DFT results

near-interface V_Si for SiO<sub>2</sub> on polar-face 4H-SiC (model 3), 4H-SiC(0001) Si face against SiO<sub>2</sub>, interface 1, 3.2 Å into the 4H-SiC, 4 C nearest neighbours by HSE06 (remark: one site in one model; the defect moves or rebonds away from this site; this method missed its lab check) → +2/+1 trap level above the valence band edge of 4H-SiC 1.12 eV, E<sub>CBM</sub> − ε(+2/+1) in 4H-SiC 2.01 eV, (+2/+1) charge transition level above the VBM of amorphous SiO<sub>2</sub> 3.60 eV, conduction band minimum of amorphous SiO<sub>2</sub> minus the (+2/+1) charge transition level 3.87 eV